| Formula | Space group | System | Theory | Remark | Result |
|---|---|---|---|---|---|
| OH-terminated α-cristobalite SiO₂(101), 4.9 single SiOH/nm² | - | reaction O-InMe2* + O3 → O-InMe(CH2-OOOH)* (oxidant's insertion; following O-H* + InMe3 → O-InMe2* + CH4; the grafted In is bonded to one O and one OH of the surface), 1.63 nm² cell | rev-vdW-DF2//r2SCAN+rVV10 | not checked against measurements; one determinant describes ozone poorly | TS energy vs. separated reactants 0.52 eV; reverse activation energy 2.33 eV |
| aluminum nitride AlN | P6₃mc, no. 186 | Al primary knock-on atom (PKA), wurtzite structure, bonded to 4 N, 192-atom cell at 0 K, kicked along [0.78 0.11 -0.89 -1], 52° from pointing at a bonded neighbour, on a line that passes 1.0 Å from the Al atom 4.2 Å ahead, one trajectory after a recoil of 42.8 eV | r2SCAN molecular dynamics | - | recoil atom kinetic energy after 36.34 fs 2.49 eV; recoil atom kinetic energy after 55.46 fs 0.57 eV; recoil atom kinetic energy after 81.83 fs 0.15 eV; recoil atom kinetic energy after 121.96 fs 0.01 eV; recoil atom kinetic energy after 181.99 fs 0.23 eV; recoil atom kinetic energy after 270.5 fs 0.29 eV |
| sandwich of non-crystalline Al₂O₃ between tungsten (110) slabs enriched in oxygen by 6.2 atoms per nm² | - | O atom (bonded to 1 Al at 1.74 Å and 3 W at 2.03 to 2.41 Å; 1.2 Å outside the electrode's outer plane) in a stack | LAK ΔSCF on r2SCAN geometries | atoms' shifts narrowly missed their lab check; one small model of the interface; the stack has a lower, rebuilt form; the oxide's binding energies are probably too high | O 1s XPS peak position in binding energy (EF = 0, calibrated to one measured peak) 531.37 eV |
| NH₂ on chlorinated r-TiO₂(110) with terminal and bridging Cl densities of 2.6 and 2.6 nm⁻² | - | coverage 0.87 per nm², intact | r2SCAN+rVV10 | - | Bader charge on the adsorbate (net, positive for electron loss) 0.00 e; vacuum level shift upon adsorption -0.32 eV; magnitude of the net Hirshfeld spin moment on the adsorbate 0.78 μB |
| gas-phase ion-pair formation e⁻ + Si(NMe2)(OMe)3 → Si(NMe2)(OMe)2⁺ + OCH3⁻ + e⁻ | - | - | ωB97M-V//ωB97X-D3(BJ) | not checked against measurements | thermochemical threshold Eth(0 K) 9.34 eV |
| gas-phase CO⁺ formation via e⁻ + Ni(C₂H₄)(CO)₂ → Ni(C₂H₄)(CO) + CO⁺ + 2e⁻ | - | - | B2GP-PLYP-D3(BJ)//ωB97X-D3(BJ) | not checked against measurements | thermochemical threshold Eth(0 K) 15.86 eV |
| amorphous HfO₂ surface with an OH density of 6.7 nm⁻² | - | reaction O-H* + Hf(MeCp)2Me2 → O-Hf(MeCp)Me2* + MeCpH (Hf(MeCp)2Me2 = dimethylbis(methylcyclopentadienyl)hafnium) at a full inhibitor layer of butanethiol (bound by BuSH + OH* → C4H9S* + H2O; 3.3 per nm²), 1.19 nm² cell | r2SCAN+rVV10 | a surface atom is drawn up, over an unknown barrier; an unconfirmed saddle; one patch of a glass that a learned potential made | r‡(H–C) for the reacting atoms 1.20 angstrom; r‡(Hf–O) for the reacting atoms 2.16 angstrom; r‡(O–H) for the reacting atoms 1.50 angstrom; shortest reacting Hf–C distance at the TS (of 5) 2.77 angstrom; longest reacting Hf–C distance at the TS (of 5) 2.85 angstrom |
| amorphous InGaZnO₄ | - | O atom (bonded to 1 In, 1 Ga and 2 Zn; to 1 In, 1 Ga and 1 Zn without the defect; 3.62 Å from the defect) at an O vacancy (charge 0; the missing O was bonded to 1 In, 1 Ga and 1 Zn; nearest metals In at 1.8 Å, Zn at 1.9 Å, Ga at 2.3 Å, In at 2.9 Å and In at 3.5 Å) | DFT (r2SCAN) | such values missed their lab check; a learned potential made the glass | nuclear quadrupole coupling constant C_Q of ¹⁷O -2.36 MHz; asymmetry parameter η of the electric field gradient tensor 0.44 |
| diamond cubic Si | - | gadolinium substitutional, charge +1, Gd relaxed off the site, no free-carrier scattering | HSE06 (partly with r2SCAN force constants) + T-matrix and Boltzmann transport | the same calculation in r2SCAN missed its lab check on dopants that give free carriers; from a small supercell, whose images affect the defect strongly | κ_lat(300 K) at a defect concentration of 1×10¹⁷ cm⁻³ 171 W m-1 K-1; kL (300 K, defect conc. 1e18 cm⁻³) 157 W m-1 K-1; lattice thermal conductivity κl (300 K, 1e19 defects/cm³) 112 W m-1 K-1; lattice heat conductivity for 1 × 10²⁰ defects per cubic centimetre at 300 K 46.3 W m-1 K-1 |
| amorphous In-Zn-O with In:Zn = 1:5 | - | Zn atom (bonded to 4 O; 3.57 Å from the defect) at interstitial H (charge +1; as a hydroxyl; nearest metals Zn at 2.4 Å, Zn at 2.5 Å, Zn at 2.6 Å, Zn at 2.6 Å and Zn at 2.7 Å) | DFT (r2SCAN) | such values missed their lab check; a learned potential made the glass; includes a lasting rearrangement of the glass | ⁶⁷Zn quadrupole coupling C_Q (eQV_zz/h) 9.0 MHz; asymmetry parameter η of the electric field gradient tensor 0.58 |
| Cl-covered RuAl(110) (1.0 Cl/nm² on the terrace) | - | etch step *AlCl + *Cl → AlCl2(g) (the Al is an adatom, and takes Cl from the terrace), 1.00 nm² cell | r2SCAN+rVV10 | not checked against measurements; a higher saddle may lie on the way; r2SCAN+rVV10's magnetism here may be an artefact; the open-shell product is less sure | highest overall barrier between any state and a later state, with the desorption step counted 3.95 eV |
| gaseous NBr | - | - | PBE0-D3(BJ) | - | permanent dipole moment 1.32 D; highest occupied molecular orbital (HOMO) energy -8.03 eV; calculated HOMO–LUMO gap 5.25 eV; zero point energy 4.3 kJ mol⁻¹; absolute entropy at 298 K (standard state) 235 J/(mol K); strongest infrared absorption peak, harmonic wavenumber 724 cm⁻¹ |
| single V atom on freestanding 1H-MoS₂ monolayer with two adjacent S column vacancies (four S atoms missing) | - | - | rev-vdW-DF2 on r2SCAN+rVV10 geometries | the same calculation in r2SCAN+rVV10 missed its lab check | binding energy at the most stable site, relative to the free atom (positive = bound) 5.10 eV; ETS (through-sheet penetration, free atom = 0) -3.32 eV; energy change from an adatom on the pristine sheet to the most stable site -2.44 eV; energy difference between the penetration transition state and an adatom on the pristine sheet, positive if the transition state is higher -0.66 eV |
| bare Ru(0001) | - | reaction [C6H17N2Si]* + Ru(PhEt)(Et-chd) → [C6H17N2Si]Ru(PhEt)* + Et-chd (Ru(PhEt)(Et-chd) = (1-ethyl-1,4-cyclohexadiene)(ethylbenzene)ruthenium) at a full inhibitor layer of bis(dimethylamino)dimethylsilane (bound by SiMe2(NMe2)2 → SiC6H17N2* + ½ H2; 1.9 per nm²), 1.57 nm² cell | rev-vdW-DF2//r2SCAN+rVV10 | not checked against measurements; from a constrained structure, not a true saddle | apparent activation energy relative to the separated reactants 2.33 eV; transition-state energy relative to the adsorbed state 3.01 eV |
| ZrO₂ in the tetragonal P42/nmc phase with 12.5% scandium and 12.5% tantalum substitution on the cation sublattice | - | stress-free, one quasi-random Zr24Sc4Ta4O64 cell | DFT (LDA) | the same calculation in r2SCAN+rVV10 missed its lab check | energy relative to the polar orthorhombic Pca2_1 phase 26.6 meV per formula unit |
| amorphous Si3N4 with 4.3 NH2 and 4.3 NH per nm² | - | reaction [C5H7O2]* + HfCp2Me2 → Me* + [C5H7O2]Hf(C5H5)2Me (HfCp2Me2 = bis(cyclopentadienyl)dimethylhafnium) at a full inhibitor layer of acetylacetone (enol) (bound by Hacac + NH2* → C5H7O2* + NH3; 3.4 per nm²), 1.16 nm² cell | optB88-vdW//r2SCAN+rVV10 | not checked against measurements; from a constrained structure, not a true saddle; its edge-sharing tetrahedra may be unusually reactive; one patch of a glass that a learned potential made; the slab has a lower form | apparent activation energy relative to the separated reactants 4.27 eV; transition-state energy relative to the adsorbed state 5.19 eV |